| compound | case | functional | remark | result |
|---|---|---|---|---|
| pyridine adsorbed on a free sheet of graphene | non-dissociative adsorption, θ = 0.77 nm⁻² | r2SCAN+rVV10 | - | E_slab+ads − E_slab − E_ads,free -0.44 eV |
| CH3CCH adsorbed on the mixed aluminum/nickel-terminated (110) face of NiAl already carrying 12.8 aluminum adatoms per square nanometer | cell cross-section 0.94 nm^2 | RPBE//rev-vdW-DF2 | the same calculation in rev-vdW-DF2 missed its lab check on clean surfaces | chemisorption or physisorption energy (negative if bound) -1.09 eV; change in adsorbate binding energy from the clean surface (positive = weakened, negative = strengthened) 0.04 eV |
| SiH4/α-Al2O3(0001) adsorption system, fluorinated surface with 15.3 bridging fluorine atoms/nm² | non-dissociative adsorption, θ = 0.73 nm⁻² | r2SCAN+rVV10 | not checked against measurements | E_slab+ads − E_slab − E_ads,free -0.16 eV |
| atomic H adsorbed on Si0.5Ge0.5(100)-(2×1), with one Cl on each dimer atom | areal density of adsorbates: 0.82 nm⁻² | r2SCAN+rVV10 | not checked against measurements; one random arrangement of the alloy; a bond of the surface opens | E_slab+ads − E_slab − E_ads,free -1.52 eV; adsorption energy E_ads, with ½ E(H2) as the adsorbate reference 0.81 eV |